We ran r²SCAN on Ta2Ru [#12] (ε_[100] = +2.4%, uniaxial) and found that its D(E) averaged from about 0.2 eV below to about 0.2 eV above EF is 0.625 states/eV per atom, its ΔE vs. the undeformed cell is 5.550 meV/atom and its σ (uniaxial, tension positive) is 4.535 GPa.